{"formula": "amorphous Hf54Al46 oxide", "xc": "r2SCAN+rVV10", "remark": "a learned potential made the glass", "gravimetric density [g/cm³]": 6.998, "E-modulus [GPa]": 147.009, "mean number of nearest neighbours around a cation": 5.505, "bond length (mean) [Å]": 1.991, "formation energy E_f [eV atom⁻¹]": -3.500}